Simulation summary

BaCu2BSe4 (I-42m) | r²SCAN | formation energy per atom -0.71 eV atom⁻¹
TlAg2MoBr8 (P-1) | r²SCAN+U+rVV10 | mean Bader effective charge QB of Tl 1.12 e | mean Bader effective charge QB of Ag 0.53 e | mean Bader effective charge QB of Mo 1.55 e | mean Bader effective charge QB of Br -0.47 e
MgInSn (I4mm) | r²SCAN | real part of the dielectric constant at a wavelength of 633 nm -39 | absorptive part ε2 of the complex permittivity for 633 nm light 21
YAuIn (P-62m) | r²SCAN | intensity reflection coefficient at 450 nm 49 % | intensity reflection coefficient at 550 nm 56 % | intensity reflection coefficient at 633 nm 55 % | intensity reflection coefficient at 650 nm 55 %